DFT results

Task: estimate the r2SCAN+rVV10 result for a film of Cd(0001) on Si3N4(0001) (β-silicon nitride type) (remark: this method failed its lab check).
Answer: contact angle 43 degrees

Q: What does r2SCAN+rVV10 give for a film of Au(001) on C40-structured NbSi2(11−21)?
A: The contact angle is 0 degrees.

Q: What does r2SCAN+rVV10 give for a film of Bi(0001) on Al2O3(100) (β-gallia type) (remark: this method failed a lab check: a work of adhesion's change between two substrates)?
A: The contact angle is 80 degrees.

Q: What does r2SCAN+rVV10 give for a film of Au(111) on δ-MoN-structured MoN(0001) (remark: the work of adhesion missed its lab check)?
A: The contact angle is 0 degrees.

Q: What does r2SCAN+rVV10 give for a film of Zn(0001) on ZrO2(111) (baddeleyite type) (remark: this method failed a lab check: a work of adhesion's change between two substrates)?
A: The contact angle is 104 degrees.

Task: estimate the r2SCAN+rVV10 result for TiN(001) on Ru-ended RuSi(111) (caesium chloride structure).
Answer: contact angle 73 degrees